{"compound": "Sr₂HfGeO₆", "space_group": "Fm-3m", "method": "DFT-PBEsol", "average electron effective mass [m_0]": 0.38}
{"compound": "ordered CsCl₀.₅Br₀.₅", "space_group": "P4/mmm", "system": "ε_biax = +3% in the (001) plane, all other strains zero", "method": "DFT-PBEsol", "average electron effective mass [m_0]": 0.33}
{"compound": "KI", "space_group": "Fm-3m", "lab value": "electron mass 0.4 m_e (band mass, cyclotron resonance)", "method": "DFT-PBEsol", "average electron effective mass [m_0]": 0.32}
{"compound": "MgZnAl₄O₈", "space_group": "F-43m", "method": "mBJ", "average electron effective mass [m_0]": 0.43}
{"compound": "TaNbSb₂O₁₀", "space_group": "Pm", "method": "DFT-r2SCAN", "average electron effective mass [m_0]": 0.55}
{"compound": "Ga4TeSe2S", "system": "sheet", "method": "DFT-PBE", "average electron effective mass [m_0]": 0.22}
{"compound": "Ge₄N₄OS", "space_group": "Cm", "system": "(001) biaxial strain, ε = -3%", "method": "DFT-PBEsol", "average electron effective mass [m_0]": 0.30}
{"compound": "NaInCl₄", "space_group": "P3m1", "method": "DFT (LDA)", "average electron effective mass [m_0]": 0.24}
{"compound": "GaP", "space_group": "R-3m", "system": "(11-20) biaxial strain, ε = -0.5%", "lab value": "unstrained GaP (zincblende, F-43m): electron mass 0.35 m_e", "method": "DFT-PBEsol", "remark": "doubtful", "average electron effective mass [m_0]": 0.27}
{"compound": "ordered CdS₀.₇₅Se₀.₂₅", "space_group": "P3m1", "system": "(0001) biaxial strain, ε = -1%", "method": "GLLB-SC", "average electron effective mass [m_0]": 0.15}
{"compound": "Cs₂FBr", "space_group": "Fm-3m", "method": "DFT-PBEsol", "average electron effective mass [m_0]": 0.35}
{"compound": "HgInGaTe₄", "space_group": "I-4", "method": "DFT (LDA)", "average electron effective mass [m_0]": 0.06}